DFT results

MoO6Sc2 in P42/mnm, tetragonal
functional: an optimally tuned hybrid (PBE-based, with a spin-orbit correction)
min. direct gap minus E_g (optimally tuned hybrid DFT): 0.00 eV

AlFe8(411) surface in I4/mmm, tetragonal
functional: r2SCAN meta-GGA
E_surf: 2.48 J/m^2